cubic Y2O3, interstitial C
functional: r2SCAN
remark: the spin is unsure; a lower state may be missing; this charge state isn't settled
local moment on the C atom (charge +1, in its PAW sphere): 0.34 μB
local moment on the C atom (charge 0, in its PAW sphere): 0.60 μB
local moment on the C atom (charge -1, in its PAW sphere): 0.30 μB

C-type Sc2O3, C substitutional on O
functional: r2SCAN
remark: the spin is unsure; this charge state isn't settled
local moment on the C atom (charge +3, in its PAW sphere): 0.39 μB
local moment on the C atom (charge +2, in its PAW sphere): 0.68 μB
local moment on the C atom (charge +1, in its PAW sphere): 0.34 μB
local moment on the C atom (charge -1, in its PAW sphere): 0.36 μB

rutile GeO2 (P42/mnm), C on Ge's site
functional: r2SCAN
remark: this charge state isn't settled
local moment on the C atom (charge +3, in its PAW sphere): -0.01 μB

anatase TiO2 (I41/amd), C substitutional on Ti
functional: r2SCAN
remark: this charge state isn't settled
local moment on the C atom (charge +3, in its PAW sphere): 0.00 μB